{"compound": "hexagonal GaN (P63mc) with Sn substituting for 2.78% of the Ga atoms (1.2×10²¹ cm⁻³)", "system": "neutral dopants on a regular lattice, r2SCAN cell of the dopant-free crystal, SOC off", "method": "LAK on r2SCAN geometries", "remark": "the same calculation in HSE06 missed its lab check", "increase in the optical gap ΔEg,opt (undoped host, rigid bands, equal electron density) [eV]": 1.488, "optical mass m_opt of the unperturbed host bands filled to the same electron concentration [m_0]": 0.460, "bare plasma frequency ωp of the pristine host under rigid-band n-type doping to the same carrier density [eV]": 1.91}
{"compound": "InGaZnO4:Al (R3m) at a doping concentration of 4.9×10²⁰ cm⁻³ (4% of Zn replaced)", "system": "periodically doped crystal, Ga and Zn segregated by layer, neutral dopants, cell held at the pristine r2SCAN size and shape, no spin-orbit interaction", "method": "LAK on r2SCAN geometries", "remark": "the same calculation in HSE06 missed its lab check", "increase in the optical gap ΔEg,opt (undoped host, rigid bands, equal electron density) [eV]": 0.766, "optical mass m_opt of the unperturbed host bands filled to the same electron concentration [m_0]": 0.359, "bare plasma frequency ωp of the pristine host under rigid-band n-type doping to the same carrier density [eV]": 1.37}
{"compound": "GaAs (space group F-43m) doped with 6.9×10²⁰ cm⁻³ Si occupying 3.12% of the Ga sublattice", "system": "neutral dopants on a regular lattice, r2SCAN cell of the dopant-free crystal, SOC off", "method": "HSE06 on r2SCAN geometries", "remark": "this method missed its lab check; the sampled k-points may miss some valleys", "optical band gap widening (undoped host, same electron concentration, jellium background) [eV]": 0.771, "optical effective mass of the undoped host with the same number of electrons added in a jellium background [m_0]": 0.194, "unscreened Drude plasma energy with the dopants replaced by jellium at the same free-electron density [eV]": 2.21}
{"compound": "InGaZnO4 (space group R3m) doped with 1.4×10²¹ cm⁻³ Si on 11.1% of the In sites", "system": "periodically doped crystal, Ga and Zn segregated by layer, neutral dopants, cell held at the pristine r2SCAN size and shape, no spin-orbit interaction", "method": "LAK on r2SCAN geometries", "remark": "the same calculation in HSE06 missed its lab check", "increase in the optical gap ΔEg,opt (undoped host, rigid bands, equal electron density) [eV]": 1.323, "optical mass m_opt of the unperturbed host bands filled to the same electron concentration [m_0]": 0.466, "bare plasma frequency ωp of the pristine host under rigid-band n-type doping to the same carrier density [eV]": 2.01}
{"compound": "InGaZnO4 (space group R3m) doped with 3.1×10²¹ cm⁻³ W on 25% of the Ga sites", "system": "crystal with separate Ga and Zn layers, neutral dopants in a periodic supercell, undoped r2SCAN lattice parameters, Cs site symmetry, without SOC", "method": "HSE06 on r2SCAN geometries", "remark": "this method missed its lab check; another form is close in energy, and other methods may prefer it; dopant states pin the Fermi level, so the carrier count is an estimate", "increase in the optical gap ΔEg,opt (undoped host, rigid bands, equal electron density) [eV]": 0.653, "optical mass m_opt of the unperturbed host bands filled to the same electron concentration [m_0]": 0.332, "bare plasma frequency ωp of the pristine host under rigid-band n-type doping to the same carrier density [eV]": 1.24}
{"compound": "InGaZnO4:Hf (R3m) at a doping concentration of 7.7×10²⁰ cm⁻³ (6.25% of In replaced)", "system": "crystal with Ga and Zn in separate layers, periodic array of neutral dopants, at the undoped r2SCAN lattice, site symmetry 3m, no spin-orbit coupling", "method": "TASK on r2SCAN geometries", "remark": "the same calculation in HSE06 missed its lab check; another form is close in energy, and other methods may prefer it", "increase in the optical gap ΔEg,opt (undoped host, rigid bands, equal electron density) [eV]": 0.922, "optical mass m_opt of the unperturbed host bands filled to the same electron concentration [m_0]": 0.402, "bare plasma frequency ωp of the pristine host under rigid-band n-type doping to the same carrier density [eV]": 1.62}
{"compound": "Te-substituted GaN (P63mc, N-site dopant fraction 1.39%, dopant density 6.1×10²⁰ cm⁻³)", "system": "neutral dopants on a regular lattice, r2SCAN cell of the dopant-free crystal, SOC off", "method": "TASK on r2SCAN geometries", "remark": "the same calculation in HSE06 missed its lab check", "increase in the optical gap ΔEg,opt (undoped host, rigid bands, equal electron density) [eV]": 1.070, "optical mass m_opt of the unperturbed host bands filled to the same electron concentration [m_0]": 0.363, "bare plasma frequency ωp of the pristine host under rigid-band n-type doping to the same carrier density [eV]": 1.52}
{"compound": "c-Ge (Fd-3m) containing 1.4×10²¹ B atoms per cm³ on lattice sites (3.12 at.%)", "system": "neutral dopants in a periodic supercell, undoped r2SCAN lattice parameters, without SOC, CBM taken at L", "method": "LAK on r2SCAN geometries", "remark": "the same calculation in HSE06 missed its lab check", "Burstein–Moss shift of the undoped host at the same hole concentration in the rigid-band approximation [eV]": 0.877, "optical mass m_opt of the pristine host in the rigid-band approximation (RBA) at equivalent hole doping [m_0]": 0.327, "unscreened plasma energy of the undoped host in the rigid-band approximation at the same hole concentration [eV]": 2.40}
{"compound": "Ge (Fd-3m) with P on 3.12% of the Ge sites (1.4×10²¹ cm⁻³)", "system": "periodic array of neutral dopants, at the undoped r2SCAN lattice, no spin-orbit coupling, conduction band edge taken at L", "method": "DFT (r2SCAN)", "remark": "the same calculation in HSE06 missed its lab check; the sampled k-points may miss some valleys", "optical band gap widening (undoped host, same electron concentration, jellium background) [eV]": 0.621, "optical effective mass of the undoped host with the same number of electrons added in a jellium background [m_0]": 0.201, "unscreened Drude plasma energy with the dopants replaced by jellium at the same free-electron density [eV]": 3.06}
{"compound": "Si-substituted GaN (P63mc, Ga-site dopant fraction 2.08%, dopant density 9.2×10²⁰ cm⁻³)", "system": "neutral dopants on a regular lattice, r2SCAN cell of the dopant-free crystal, SOC off", "method": "DFT (r2SCAN)", "remark": "the same calculation in HSE06 missed its lab check", "increase in the optical gap ΔEg,opt (undoped host, rigid bands, equal electron density) [eV]": 1.330, "optical mass m_opt of the unperturbed host bands filled to the same electron concentration [m_0]": 0.420, "bare plasma frequency ωp of the pristine host under rigid-band n-type doping to the same carrier density [eV]": 1.73}
{"compound": "InAs (space group F-43m) doped with 5.6×10²⁰ cm⁻³ Se occupying 3.12% of the As sublattice", "system": "periodic impurity array (q = 0), undoped r2SCAN+rVV10 latt. params., w/o SOC", "method": "HSE06 on r2SCAN geometries", "remark": "this method missed its lab check; the sampled k-points may miss some valleys", "optical band gap widening (undoped host, same electron concentration, jellium background) [eV]": 1.449, "optical effective mass of the undoped host with the same number of electrons added in a jellium background [m_0]": 0.228, "unscreened Drude plasma energy with the dopants replaced by jellium at the same free-electron density [eV]": 1.83}
{"compound": "Se-substituted InP (F-43m, P-site dopant fraction 6.25%, dopant concentration 1.2×10²¹ cm⁻³)", "system": "periodic impurity array (q = 0), undoped r2SCAN+rVV10 latt. params., w/o SOC", "method": "DFT (r2SCAN)", "remark": "the same calculation in HSE06 missed its lab check", "increase in the optical gap ΔEg,opt (undoped host, rigid bands, equal electron density) [eV]": 1.125, "optical mass m_opt of the unperturbed host bands filled to the same electron concentration [m_0]": 0.301, "bare plasma frequency ωp of the pristine host under rigid-band n-type doping to the same carrier density [eV]": 2.37}
{"compound": "InP (space group F-43m) doped with 7.3×10²⁰ cm⁻³ Cd occupying 3.7% of the In sublattice", "system": "periodic impurity array (q = 0), undoped r2SCAN+rVV10 latt. params., w/o SOC", "method": "TASK on r2SCAN geometries", "remark": "the same calculation in HSE06 missed its lab check", "Burstein–Moss shift of the undoped host at the same hole concentration in the rigid-band approximation [eV]": 0.368, "optical mass m_opt of the pristine host in the rigid-band approximation (RBA) at equivalent hole doping [m_0]": 0.500, "unscreened plasma energy of the undoped host in the rigid-band approximation at the same hole concentration [eV]": 1.42}
{"compound": "Zn-substituted InAs (F-43m, In-site dopant fraction 6.25%, dopant concentration 1.1×10²¹ cm⁻³)", "system": "periodic impurity array (q = 0), undoped r2SCAN+rVV10 latt. params., w/o SOC", "method": "LAK on r2SCAN geometries", "remark": "the same calculation in HSE06 missed its lab check", "Burstein–Moss shift of the undoped host at the same hole concentration in the rigid-band approximation [eV]": 0.534, "optical mass m_opt of the pristine host in the rigid-band approximation (RBA) at equivalent hole doping [m_0]": 0.516, "unscreened plasma energy of the undoped host in the rigid-band approximation at the same hole concentration [eV]": 1.72}
{"compound": "heavily fluorine-doped β-Ga2O3 (C2/m) with dopants occupying 5.56% of the oxygen sites (3.2×10²¹ atoms/cm³)", "system": "ordered neutral dopants, 3 Ga neighbors (1 tetrahedral), undoped-host lattice (r2SCAN), site sym. m, w/o SOC", "method": "TASK on r2SCAN geometries", "remark": "the same calculation in HSE06 missed its lab check; another form is close in energy, and other methods may prefer it", "increase in the optical gap ΔEg,opt (undoped host, rigid bands, equal electron density) [eV]": 1.821, "optical mass m_opt of the unperturbed host bands filled to the same electron concentration [m_0]": 0.597, "bare plasma frequency ωp of the pristine host under rigid-band n-type doping to the same carrier density [eV]": 2.71}
{"compound": "heavily doped Ge (Fd-3m) with P substituting for 1.85% of the host atoms (8.1×10²⁰ cm⁻³)", "system": "neutral dopants in a periodic supercell, undoped r2SCAN lattice parameters, without SOC, CBM taken at L", "method": "DFT (r2SCAN)", "remark": "the same calculation in HSE06 missed its lab check; the sampled k-points may miss some valleys", "optical band gap widening (undoped host, same electron concentration, jellium background) [eV]": 0.513, "optical effective mass of the undoped host with the same number of electrons added in a jellium background [m_0]": 0.176, "unscreened Drude plasma energy with the dopants replaced by jellium at the same free-electron density [eV]": 2.52}
{"compound": "InGaZnO4 (space group R3m) doped with 3.1×10²¹ cm⁻³ Lu on 25% of the Zn sites", "system": "periodically doped crystal, Ga and Zn segregated by layer, neutral dopants, cell held at the pristine r2SCAN size and shape, no spin-orbit interaction", "method": "DFT (r2SCAN)", "remark": "the same calculation in HSE06 missed its lab check", "increase in the optical gap ΔEg,opt (undoped host, rigid bands, equal electron density) [eV]": 1.984, "optical mass m_opt of the unperturbed host bands filled to the same electron concentration [m_0]": 0.659, "bare plasma frequency ωp of the pristine host under rigid-band n-type doping to the same carrier density [eV]": 2.53}
{"compound": "cubic In2O3 (Ia-3) doped with 1.9×10²¹ cm⁻³ Ti (6.25% of the In sites)", "system": "neutral dopants periodically arranged on sites of symmetry 2 with 6-fold oxygen coordination, undoped lattice constants from r2SCAN, SOC omitted", "method": "TASK on r2SCAN geometries", "remark": "the same calculation in HSE06 missed its lab check; another form is close in energy, and other methods may prefer it; dopant states pin the Fermi level, so the carrier count is an estimate", "increase in the optical gap ΔEg,opt (undoped host, rigid bands, equal electron density) [eV]": 1.448, "optical mass m_opt of the unperturbed host bands filled to the same electron concentration [m_0]": 0.441, "bare plasma frequency ωp of the pristine host under rigid-band n-type doping to the same carrier density [eV]": 2.19}
{"compound": "InGaZnO4 (space group R3m) doped with 3.1×10²¹ cm⁻³ Ce on 25% of the Ga sites", "system": "periodically doped crystal, Ga and Zn segregated by layer, neutral dopants, cell held at the pristine r2SCAN size and shape, no spin-orbit interaction", "method": "TASK on r2SCAN geometries", "remark": "the same calculation in HSE06 missed its lab check; dopant states pin the Fermi level, so the carrier count is an estimate", "increase in the optical gap ΔEg,opt (undoped host, rigid bands, equal electron density) [eV]": 0.666, "optical mass m_opt of the unperturbed host bands filled to the same electron concentration [m_0]": 0.361, "bare plasma frequency ωp of the pristine host under rigid-band n-type doping to the same carrier density [eV]": 1.28}
{"compound": "hexagonal ZnO (P63mc) with Y substituting for 6.25% of the Zn atoms (2.6×10²¹ cm⁻³)", "system": "neutral dopants on a regular lattice, r2SCAN cell of the dopant-free crystal, SOC off", "method": "DFT (r2SCAN)", "remark": "the same calculation in HSE06 missed its lab check", "increase in the optical gap ΔEg,opt (undoped host, rigid bands, equal electron density) [eV]": 1.998, "optical mass m_opt of the unperturbed host bands filled to the same electron concentration [m_0]": 0.584, "bare plasma frequency ωp of the pristine host under rigid-band n-type doping to the same carrier density [eV]": 2.50}
{"compound": "Mg-substituted InP (F-43m, In-site dopant fraction 6.25%, dopant concentration 1.2×10²¹ cm⁻³)", "system": "periodic impurity array (q = 0), undoped r2SCAN+rVV10 latt. params., w/o SOC", "method": "TASK on r2SCAN geometries", "remark": "the same calculation in HSE06 missed its lab check", "energy upshift ΔE of the fundamental absorption edge [eV]": 0.603, "hole conductivity effective mass [m_0]": 0.558, "plasma energy Ep without background dielectric screening [eV]": 1.74}
{"compound": "Cl-doped In2O3 (Ia-3, 9.5×10²⁰ cm⁻³, 2.08% of O sites substituted)", "system": "neutral dopants on a regular lattice, r2SCAN cell of the dopant-free crystal, SOC off", "method": "TASK on r2SCAN geometries", "remark": "the same calculation in HSE06 missed its lab check", "increase in the optical gap ΔEg,opt (undoped host, rigid bands, equal electron density) [eV]": 1.128, "optical mass m_opt of the unperturbed host bands filled to the same electron concentration [m_0]": 0.397, "bare plasma frequency ωp of the pristine host under rigid-band n-type doping to the same carrier density [eV]": 1.82}
{"compound": "InAs (F-43m) with Cd on 3.7% of the In sites (6.6×10²⁰ cm⁻³)", "system": "periodic array of neutral dopants, at the undoped r2SCAN+rVV10 lattice, no spin-orbit coupling", "method": "HSE06 on r2SCAN geometries", "remark": "this method missed its lab check", "energy upshift ΔE of the fundamental absorption edge [eV]": 0.384, "hole conductivity effective mass [m_0]": 0.458, "plasma energy Ep without background dielectric screening [eV]": 1.41}
{"compound": "Ge (Fd-3m) with Al on 1.85% of the Ge sites (8.1×10²⁰ cm⁻³)", "system": "periodic array of neutral dopants, at the undoped r2SCAN lattice, no spin-orbit coupling, conduction band edge taken at L", "method": "DFT (r2SCAN)", "remark": "the same calculation in HSE06 missed its lab check", "absorption-edge blueshift for the pristine host with as many holes and a uniform compensating background [eV]": 0.685, "optical effective mass of the undoped host with the same number of holes in a jellium background [m_0]": 0.294, "unscreened plasma frequency ħω_p (undoped host, same hole density, compensating jellium) [eV]": 1.95}